Computed values

W(110) (clean surface), Cu atom (in C5H7CuO2; bonded to 2 O, and to 2 W of the surface) of the adsorbed product of the step Cu(acac)2 → Cu(acac)* + acac*, adsorbed at a surface density of 0.88 × 10¹⁴ per cm² by r2SCAN on r2SCAN+rVV10 geometries (remark: the product may have lower forms) → Bader charge of Cu (ground state) 0.37 e, Bader charge of Cu (with the core hole, counting its charge) 0.81 e, adsorbate's gain of Bader electrons with the core hole (which overstates the charge transfer) 0.71
Cu(100) (clean surface), surface Cu atom (bonded to 8 Cu, and to I of the adsorbate; 0.1 Å above the adsorbate-free surface's top heavy atom; one of 6 alike) beside reacted SiH2I2 (split into SiH2 (on Cu) and 2 × I (on Cu)), adsorbed at a surface density of 0.99 × 10¹⁴ per cm² by r2SCAN on r2SCAN+rVV10 geometries (remark: other products may be lower) → Bader charge of Cu (ground state) 0.07 e, Bader charge of Cu (with the core hole, counting its charge) 0.55 e, range of the initial-state Cu 2p3/2 shifts over the like atoms (highest less lowest) 0.09 eV